DFT results

[PBEsol+D3] NaAlSe2 (I-42d, No. 122): m_e* = 0.22 m_e
[DFT (r2SCAN)] MgAg2SiTe2S2 (C2, No. 5): m_e* = 0.20 m_e